{"formula": "C on O's site with added H near the interface of amorphous Al2O3 on amorphous In3GaZn2O8", "case": "2.3 Å into the amorphous In3GaZn2O8 from interface 1", "xc": "HSE06", "remark": "one site in one model; its depth differs with its charge", "net spin moment, q = +3 [μB]": 0.00}
{"formula": "two adjacent substitutional C atoms on S sites within the same S layer of suspended single-layer 2H-WS2", "xc": "HSE06", "remark": "the spin is unsure; may be a broken-symmetry spin state; such sites, shapes and spins missed their lab check", "total magnetic moment (spin only) in charge state -2 [μB]": 0.0}
{"formula": "Sb_Se in free-standing monolayer 1T-ZrSe2", "xc": "HSE06", "remark": "such sites, shapes and spins missed their lab check", "total magnetic moment (spin only) in charge state 0 [μB]": 1, "nearest-neighbour Sb–Zr distance in charge state 0 [Å]": 2.95, "net Bader charge of Sb in the 0 charge state [e]": -0.66, "total magnetic moment (spin only) in charge state -1 [μB]": 0.0, "nearest-neighbour Sb–Zr distance in charge state -1 [Å]": 2.85, "net Bader charge of Sb in the -1 charge state [e]": -0.95}
{"formula": "an O vacancy with added 2 F near the interface of GeO2 on Ge(001)", "case": "0.4 Å into the amorphous GeO2 from interface 1", "xc": "HSE06", "remark": "one site in one model", "net spin moment, q = 0 [μB]": 0.00}
{"formula": "Al on Ga's site near the interface of amorphous Al2O3 on amorphous InGaZnO4", "case": "0.3 Å into the amorphous InGaZnO4 from interface 2, at a site bonded to 5 O", "xc": "HSE06", "remark": "one site in one model", "net spin moment, q = 0 [μB]": 0.00, "Al–O bond length, the shortest bond of the Al atom, in charge state 0 [Å]": 1.798, "IAO-based partial atomic charge on Al at total charge 0 [e]": 1.23}
{"formula": "near-interface oxygen vacancy in the HfO2/Ga-terminated GaAs(001) stack", "case": "2.3 Å into the amorphous HfO2 from interface 2, the lower cation-terminated (001) face of GaAs against HfO2, at a site bonded to 3 Hf", "xc": "HSE06", "remark": "one site in one model", "net spin moment, q = 0 [μB]": 0.00, "R_min(Hf-Hf) across the vacancy (charge 0) [Å]": 3.33}
{"formula": "interstitial oxygen near the 4H-SiC(11-20)/SiO2 interface", "case": "0.6 Å inside a-SiO2 from interface 1, Si coordination number 2 (q = +2) and 2 (q = -2)", "xc": "HSE06", "remark": "one site in one model; its rebonding leaves an atom further out short of a bond; its depth differs with its charge", "net spin moment, q = -2 [μB]": 0.00, "O–Si bond length, the shortest bond of the O atom, in charge state -2 [Å]": 1.587, "IAO-based partial atomic charge on O at total charge -2 [e]": -0.93}
{"formula": "one Ar atom on free-standing graphene with a divacancy whose 4 rim atoms each carry one H", "case": "in the van der Waals well", "xc": "r2SCAN+rVV10", "total m_spin [μB]": 0.00}
{"formula": "an O vacancy near the interface of orthorhombic HfO2(100) on amorphous Al2O3", "case": "1.9 Å into the amorphous Al2O3 from interface 2, at a site bonded to 3 Al", "xc": "HSE06", "remark": "one site in one model", "net spin moment, q = 0 [μB]": 0.00, "R_min(Al-Al) across the vacancy (charge 0) [Å]": 2.75}
{"formula": "one O atom on free-standing graphene with a single C vacancy whose 3 rim atoms are replaced by N", "case": "permeation TS", "xc": "RPBE-D3(0) on r2SCAN+rVV10 geometries", "remark": "bonds of the sheet break open", "total m_spin [μB]": 0.97}
{"formula": "V_O + 2 H near the a-HfO2/a-SiO2 interface", "case": "0.8 Å from interface 1 on the amorphous SiO2 side", "xc": "HSE06", "remark": "one site in one model; the passivant doesn't stay bonded at the defect", "net spin moment, q = +4 [μB]": 0.00}
{"formula": "P substituting for the Si of a Si dangling bond with three N back-bonds near the interface of Si3N4 on the polar faces of Al0.25Ga0.75N", "case": "1.0 Å into amorphous Si3N4 from interface 2 (N face, (000-1), of Al0.25Ga0.75N)", "xc": "HSE06", "remark": "one site in one model", "net spin moment, q = +1 [μB]": 1, "P–N bond length, the shortest bond of the P atom, in charge state +1 [Å]": 1.654, "IAO-based partial atomic charge on P at total charge +1 [e]": 1.39, "Hirshfeld spin moment of the P atom carrying the most spin, charge state +1 [μB]": 0.50}
{"formula": "O vacancy with added NH near the interface of SiO2 on relaxed Si0.25Ge0.75(001)", "case": "0.0 Å from interface 1 on the amorphous SiO2 side", "xc": "HSE06", "remark": "one site in one model; the passivant doesn't stay bonded at the defect; its rebonding leaves an atom further out short of a bond", "net spin moment, q = -2 [μB]": 0.00}
{"formula": "N_O near the SiO2/Al0.25Ga0.75N polar-face interfaces", "case": "amorphous SiO2 on Al0.25Ga0.75N(000-1) (N face), interface no. 2, 2.5 Å from the interface into the SiO2, site with 2 Si nearest neighbours", "xc": "HSE06", "remark": "one site in one model", "net spin moment, q = +3 [μB]": 0.00, "N–O bond length, the shortest bond of the N atom, in charge state +3 [Å]": 1.183, "IAO-based partial atomic charge on N at total charge +3 [e]": -0.05}
{"formula": "V_O+H near the interface of Al2O3 and In-terminated InAs(001)", "case": "0.4 Å into the amorphous Al2O3 from interface 1, the upper cation-terminated (001) face of InAs against Al2O3", "xc": "HSE06", "remark": "one site in one model; the passivant doesn't stay bonded at the defect; its depth differs with its charge", "net spin moment, q = +3 [μB]": 0.00, "H–O bond length, the shortest bond of the H atom, in charge state +3 [Å]": 0.973, "IAO-based partial atomic charge on H at total charge +3 [e]": 0.41}
{"formula": "O vacancy with added 2 H near the interface of SiO2 on Si(001) (model 2)", "case": "1.4 Å from interface 1 on the amorphous SiO2 side", "xc": "HSE06", "remark": "one site in one model", "net spin moment, q = 0 [μB]": 0.00}